First-principles data

PBEsol predicts that Li2MgPb (P6_3/mmc) has a formation enthalpy of -0.2 eV/atom.
r2SCAN+D3(BJ) predicts that Nb5CN4 (R-3m) has a formation enthalpy of -1.1 eV/atom.
PBE predicts that Sr2ZrSnO6 (Pmm2) has a formation enthalpy of -2.7 eV/atom.
revPBE predicts that SnGeSi4N8 (Pm) (remark: doubtful: it includes the strain energy of another functional's geometry) has a formation enthalpy of -0.4 eV/atom.
PBE gives LaFeAl2O6 (R32) (remark: not the ground state) a formation enthalpy of -2.6 eV/atom.
LDA predicts that Pb2SiC (P-6m2) has a formation enthalpy of 2.2 eV/atom.
rev-vdW-DF2 gives Ge2SbScS5 (P3m1) a formation enthalpy of -0.8 eV/atom.
revTPSS predicts that Zr2Rh (I4/mcm) has a formation enthalpy of -0.5 eV/atom.
PBE+D3(BJ) gives ordered GaSe0.5S0.5 (P3m1) a formation enthalpy of -0.6 eV/atom.
r2SCAN predicts that HfZrNb2Si8 (Imm2) (remark: doubtful: it includes the strain energy of another functional's geometry) has a formation enthalpy of -0.5 eV/atom.
PET-OMat-S (machine-learned potential) gives In2GaAsSb2 (Pmn2_1) a formation enthalpy of -0.2 eV/atom.
PBE gives ordered Ge0.5Si0.5C (P3m1) (remark: doubtful: it includes the strain energy of another functional's geometry) a formation enthalpy of 0.1 eV/atom.
PBE gives Sn2SiGeSe8 (Imm2) (remark: doubtful: it includes the strain energy of another functional's geometry) a formation enthalpy of 0.0 eV/atom.
vdW-DF gives AlB6Sb7 (Fmm2) (remark: doubtful: it includes the strain energy of another functional's geometry) a formation enthalpy of 0.8 eV/atom.
PET-OMat-S (machine-learned potential) gives MoWCr2N2 (P4mm) a formation enthalpy of -0.2 eV/atom.
PBE predicts that ordered InSb0.5As0.5 (Ima2) (remark: doubtful: it includes the strain energy of another functional's geometry) has a formation enthalpy of -0.2 eV/atom.
MS2 predicts that PbSi4C5 (I-4) (remark: doubtful: it includes the strain energy of another functional's geometry) has a formation enthalpy of 0.1 eV/atom.
WC predicts that BP (Fm-3m) has a formation enthalpy of 0.6 eV/atom. Experiment gives BP (cubic, F-43m) a formation enthalpy of -115.5 kJ/mol (298 K).
MACE-MPA-0+D3(BJ) (machine-learned potential) predicts that LiAuO (I4/mmm) has a formation enthalpy of -1.1 eV/atom.
PET-OMAD-S (machine-learned potential) predicts that ZrMo3C2N2 (P-3m1) has a formation enthalpy of -0.3 eV/atom.
PBEsol gives AlHf2NbO8 (I-4) a formation enthalpy of -3.2 eV/atom.
optB86b-vdW gives SnPbSi14 (P-42m) (remark: doubtful: it includes the strain energy of another functional's geometry) a formation enthalpy of 0.2 eV/atom.
PBEsol gives SnZn3S4 (Cmmm) a formation enthalpy of -0.5 eV/atom.
r2SCAN gives TaWRu3Co3 (P4mm) a formation enthalpy of 0.0 eV/atom.